DFT results

formula & symmetry & system & functional & 50% thermal conductivity accumulation frequency [cm-1] & 90% thermal conductivity accumulation frequency [cm-1] \\
\hline
rhombohedral zinc phosphorus triselenide & R3̄, no. 148 & at 300 K & r2SCAN+rVV10 & 31 & 115 \\